Computed values

Crystal, Case, Theory, Remark, Result
cyclo-C(CC)CCH(O)CCHCH_ads at the Mo(111) surface, -, RPBE//rev-vdW-DF2, the same calculation in rev-vdW-DF2 missed its lab check, "formation energy (against CH4(g), H2O(g) and H2(g)) 10.77 eV"
interstitial H near the interface of nitrided SiO2 on 4H-SiC(11-20), "1.5 Å into the 4H-SiC from interface 2, bonded to 1 N at charge +1, bonded to 2 Si at charge -1, Fermi level at the VBM of 4H-SiC, against H2 molecules", HSE06 hybrid DFT, one site in one model; its depth differs with its charge; not checked against measurements, formation energy (charge -1) 4.29 eV